Calculated properties

Compound & Symmetry & Method & Wavenumber of the lowest-lying optical phonon at the Brillouin zone centre (negative if imaginary) [cm-1] & Mean phonon thermal conductivity κph at a temperature of 300 K [W/m-K] & Phonon thermal conductivity κph in the plane normal to c at 300 K [W/m-K] & c-axis lattice thermal conductivity at 300 K [W/m-K] & Direction-averaged lattice contribution to the thermal conductivity at 300 K with every element isotopically pure [W/m-K] \\
\hline
AgInSnS₄ & No. 82 & PET-OMat-S (machine-learned potential) & 49.79 & 2.326 & 2.258 & 2.463 & 2.338 \\